First-principles data

At the RPBE level, B2NP (space group R3m) (remark: doubtful: it includes the strain energy of another functional's geometry) shows a formation energy of -0.14 eV/atom.
At the DFT (PBE) level, ScLuAl2O6 (space group R3) shows a formation energy of -3.25 eV/atom.
At the rSCAN level, Pt4GeSi3 (space group Pmc21) (remark: doubtful: it includes the strain energy of another functional's geometry) shows a formation energy of -0.61 eV/atom.
As measured, ZnSiO3 (phase not stated) has a formation enthalpy of -1260 kJ/mol (298 K). At the MACE-MPA-0 (machine-learned potential) level, ilmenite-type ZnSiO3 shows a formation energy of -2.27 eV/atom.
According to SevenNet-0 (machine-learned potential), CdHfO3 (space group Cm, #8) has a formation energy of -2.46 eV/atom.
At the SevenNet-l3i5 (machine-learned potential) level, PtPdNi2Ge4 (space group Pm, #6) shows a formation energy of -0.40 eV/atom.
According to DFT (PBE), Cu2AlB2 (space group Cmmm, #65) has a formation energy of 0.18 eV/atom.
At the DFT (LDA) level, CuMoP2S6 (space group C2) shows a formation energy of -0.37 eV/atom.
Measurements on Cu2Te (phase not stated) find a formation enthalpy of -10 kcal/mol (298 K). According to DFT (PBE), cubic Cu2Te has a formation energy of 0.10 eV/atom.
According to PET-OMat-S (machine-learned potential), K3ScI6 (space group Fm-3m) has a formation energy of -1.44 eV/atom.
At the DFT (r2SCAN) level, HfZr3C2Ge2 (space group Cmm2, #35) shows a formation energy of -0.23 eV/atom.
According to DFT (PBE), KNa2SbI6 (space group P4/m, #83) has a formation energy of -0.90 eV/atom.
According to r2SCAN+rVV10, Ti4Hf2CN (space group P-3m1, #164) (remark: doubtful: it includes the strain energy of another functional's geometry) has a formation energy of -0.80 eV/atom.
At the PET-OMat-S (machine-learned potential) level, Sc5In2N7 (space group C2/m, #12) (C2/m order with 33% unlike pairs) shows a formation energy of -1.31 eV/atom.
According to MACE-MPA-0 (machine-learned potential), 6H-perovskite LaBa3Ru2O9 has a formation energy of -2.33 eV/atom.
According to SevenNet-l3i5 (machine-learned potential), MgMn2Te3 (space group P-3m1, #164) has a formation energy of -0.33 eV/atom.